{"formula": "amorphous InGaZnO4 (cooled at 3 K/ps)", "case": "O atom (bonded to 2 In and 1 Ga; 3.39 Å from the defect) at interstitial H (charge -1; as H on metal; nearest metals Zn at 1.7 Å, Ga at 1.8 Å, Ga at 3.0 Å, Zn at 3.3 Å and Ga at 3.3 Å)", "xc": "LAK on r2SCAN geometries", "remark": "such values missed their lab check; a learned potential made the glass; usually not the lowest form at this charge; includes a lasting rearrangement of the glass", "¹⁷O quadrupolar coupling constant C_Q [MHz]": 3.43}